First-principles data

Task: estimate the PBEsol result for Ni substituting for W in scheelite-type BaWO4 [I41/a] (1 in 8).
Answer: substitution energy 10.67 eV